Simulation summary

Task: estimate the DFT-r2SCAN result for LaCoGa [P2_1/c, No. 14].
Answer: absorption cross section per unit volume of a small sphere in water from 400 to 700 nm 13 μm²/μm³ and absorption cross section per unit volume of a small sphere in water from 700 to 1350 nm 5.4 μm²/μm³

Task: estimate the DFT-r2SCAN result for C15 GdNi2.
Answer: absorption cross section per unit volume of a small sphere in water from 400 to 700 nm 13 μm²/μm³ and absorption cross section per unit volume of a small sphere in water from 700 to 1350 nm 3.6 μm²/μm³

Task: estimate the DFT-r2SCAN result for ScMg2Zn3 [P4/mmm].
Answer: absorption cross section per unit volume of a small sphere in water from 400 to 700 nm 14 μm²/μm³ and absorption cross section per unit volume of a small sphere in water from 700 to 1350 nm 3.2 μm²/μm³

Q: What does DFT-r2SCAN give for MgAg4Au5 [P4/mmm]?
A: The absorption cross section per unit volume of a small sphere in water from 400 to 700 nm is 30 μm²/μm³ and the absorption cross section per unit volume of a small sphere in water from 700 to 1350 nm is 1.8 μm²/μm³.

Task: estimate the DFT-r2SCAN result for Ta6CoAl2 [P-62m, No. 189].
Answer: absorption cross section per unit volume of a small sphere in water from 400 to 700 nm 12 μm²/μm³ and absorption cross section per unit volume of a small sphere in water from 700 to 1350 nm 4.0 μm²/μm³

Task: estimate the DFT-r2SCAN result for AgAu14Al [P4/mmm, No. 123].
Answer: absorption cross section per unit volume of a small sphere in water from 400 to 700 nm 30 μm²/μm³ and absorption cross section per unit volume of a small sphere in water from 700 to 1350 nm 1.3 μm²/μm³

Q: What does DFT-r2SCAN give for Sr3In5 [Cmcm, No. 63]?
A: The absorption cross section per unit volume of a small sphere in water from 400 to 700 nm is 14 μm²/μm³ and the absorption cross section per unit volume of a small sphere in water from 700 to 1350 nm is 4.1 μm²/μm³.

Q: What does DFT-r2SCAN give for Sr2Ni4Ga3 [Cmce, No. 64]?
A: The absorption cross section per unit volume of a small sphere in water from 400 to 700 nm is 22 μm²/μm³ and the absorption cross section per unit volume of a small sphere in water from 700 to 1350 nm is 5.6 μm²/μm³.

Q: What does DFT-r2SCAN give for MgRhAu [Cm, No. 8]?
A: The absorption cross section per unit volume of a small sphere in water from 400 to 700 nm is 18 μm²/μm³ and the absorption cross section per unit volume of a small sphere in water from 700 to 1350 nm is 5.6 μm²/μm³.

Task: estimate the DFT-r2SCAN result for Y4O [Pm-3m, No. 221].
Answer: absorption cross section per unit volume of a small sphere in water from 400 to 700 nm 24 μm²/μm³ and absorption cross section per unit volume of a small sphere in water from 700 to 1350 nm 6.9 μm²/μm³

Q: What does DFT-r2SCAN give for L21 UAu2In?
A: The absorption cross section per unit volume of a small sphere in water from 400 to 700 nm is 23 μm²/μm³ and the absorption cross section per unit volume of a small sphere in water from 700 to 1350 nm is 3.7 μm²/μm³.

Q: What does DFT-r2SCAN give for Ho5In3 [P6_3/mcm, No. 193]?
A: The absorption cross section per unit volume of a small sphere in water from 400 to 700 nm is 24 μm²/μm³ and the absorption cross section per unit volume of a small sphere in water from 700 to 1350 nm is 6.1 μm²/μm³.

Q: What does DFT-r2SCAN give for Ta4Ni9Cu3 [Pmm2, No. 25]?
A: The absorption cross section per unit volume of a small sphere in water from 400 to 700 nm is 9.4 μm²/μm³ and the absorption cross section per unit volume of a small sphere in water from 700 to 1350 nm is 3.8 μm²/μm³.

Task: estimate the DFT-r2SCAN result for Ta2Nb2C3 [C2/m, No. 12].
Answer: absorption cross section per unit volume of a small sphere in water from 400 to 700 nm 11 μm²/μm³ and absorption cross section per unit volume of a small sphere in water from 700 to 1350 nm 4.7 μm²/μm³

Task: estimate the DFT-r2SCAN result for Ba2Mg6Zn [C2/m, No. 12].
Answer: absorption cross section per unit volume of a small sphere in water from 400 to 700 nm 22 μm²/μm³ and absorption cross section per unit volume of a small sphere in water from 700 to 1350 nm 4.4 μm²/μm³

Task: estimate the DFT-r2SCAN result for Pd8SbAs2 [C2/m].
Answer: absorption cross section per unit volume of a small sphere in water from 400 to 700 nm 20 μm²/μm³ and absorption cross section per unit volume of a small sphere in water from 700 to 1350 nm 6.1 μm²/μm³

Task: estimate the r2SCAN+rVV10 result for La6YTe8 [Fm-3m, No. 225].
Answer: absorption cross section per unit volume of a small sphere in water from 400 to 700 nm 9.4 μm²/μm³ and absorption cross section per unit volume of a small sphere in water from 700 to 1350 nm 23 μm²/μm³

Task: estimate the DFT-r2SCAN result for LaYPd4 [F-43m].
Answer: absorption cross section per unit volume of a small sphere in water from 400 to 700 nm 15 μm²/μm³ and absorption cross section per unit volume of a small sphere in water from 700 to 1350 nm 4.3 μm²/μm³

Q: What does DFT-r2SCAN give for TaNbRu [P3m1, No. 156]?
A: The absorption cross section per unit volume of a small sphere in water from 400 to 700 nm is 8.1 μm²/μm³ and the absorption cross section per unit volume of a small sphere in water from 700 to 1350 nm is 2.3 μm²/μm³.

Q: What does DFT-r2SCAN give for LaSc2ZrO [P4/mmm, No. 123]?
A: The absorption cross section per unit volume of a small sphere in water from 400 to 700 nm is 19 μm²/μm³ and the absorption cross section per unit volume of a small sphere in water from 700 to 1350 nm is 5.4 μm²/μm³.

Q: What does DFT-r2SCAN give for La4Cu2O [I4/mmm, No. 139]?
A: The absorption cross section per unit volume of a small sphere in water from 400 to 700 nm is 23 μm²/μm³ and the absorption cross section per unit volume of a small sphere in water from 700 to 1350 nm is 6.4 μm²/μm³.

Task: estimate the DFT-r2SCAN result for DyCr2Si2 [I4/mmm].
Answer: absorption cross section per unit volume of a small sphere in water from 400 to 700 nm 12 μm²/μm³ and absorption cross section per unit volume of a small sphere in water from 700 to 1350 nm 5.1 μm²/μm³

Task: estimate the DFT-r2SCAN result for MgHfNiPt [F-43m, No. 216].
Answer: absorption cross section per unit volume of a small sphere in water from 400 to 700 nm 22 μm²/μm³ and absorption cross section per unit volume of a small sphere in water from 700 to 1350 nm 7.1 μm²/μm³

Task: estimate the DFT-r2SCAN result for Pd5Pt6Ga [Immm, No. 71].
Answer: absorption cross section per unit volume of a small sphere in water from 400 to 700 nm 14 μm²/μm³ and absorption cross section per unit volume of a small sphere in water from 700 to 1350 nm 2.6 μm²/μm³

Task: estimate the DFT-r2SCAN result for Mg3NbRh4 [I4/mmm, No. 139].
Answer: absorption cross section per unit volume of a small sphere in water from 400 to 700 nm 14 μm²/μm³ and absorption cross section per unit volume of a small sphere in water from 700 to 1350 nm 4.5 μm²/μm³

Task: estimate the r2SCAN+U result for spinel Ni3O4.
Answer: absorption cross section per unit volume of a small sphere in water from 400 to 700 nm 27 μm²/μm³ and absorption cross section per unit volume of a small sphere in water from 700 to 1350 nm 11 μm²/μm³

Q: What does DFT-r2SCAN give for LaYAlSi [Amm2, No. 38]?
A: The absorption cross section per unit volume of a small sphere in water from 400 to 700 nm is 13 μm²/μm³ and the absorption cross section per unit volume of a small sphere in water from 700 to 1350 nm is 5.7 μm²/μm³.

Q: What does DFT-r2SCAN give for CaZn5 [Cmcm, No. 63]?
A: The absorption cross section per unit volume of a small sphere in water from 400 to 700 nm is 12 μm²/μm³ and the absorption cross section per unit volume of a small sphere in water from 700 to 1350 nm is 5.2 μm²/μm³.

Q: What does DFT-r2SCAN give for La2Pt3AgZn4 [P-4m2, No. 115]?
A: The absorption cross section per unit volume of a small sphere in water from 400 to 700 nm is 22 μm²/μm³ and the absorption cross section per unit volume of a small sphere in water from 700 to 1350 nm is 5.0 μm²/μm³.

Q: What does DFT-r2SCAN give for AgIn4Ga [I4/mcm, No. 140]?
A: The absorption cross section per unit volume of a small sphere in water from 400 to 700 nm is 5.2 μm²/μm³ and the absorption cross section per unit volume of a small sphere in water from 700 to 1350 nm is 1.4 μm²/μm³.

Task: estimate the DFT-r2SCAN result for NiRh2Pd [P4/mmm, No. 123].
Answer: absorption cross section per unit volume of a small sphere in water from 400 to 700 nm 10 μm²/μm³ and absorption cross section per unit volume of a small sphere in water from 700 to 1350 nm 2.4 μm²/μm³

Task: estimate the DFT-r2SCAN result for Ti2Ir3Zn [P4/mmm].
Answer: absorption cross section per unit volume of a small sphere in water from 400 to 700 nm 9.6 μm²/μm³ and absorption cross section per unit volume of a small sphere in water from 700 to 1350 nm 3.9 μm²/μm³